First-principles data

* Al₈Au₃Ca₃ in #12: r2SCAN meta-GGA reflectance at 450 nm 60 %, reflectance at 550 nm 59 %, reflectance at 633 nm 60 %, reflectance at 650 nm 60 %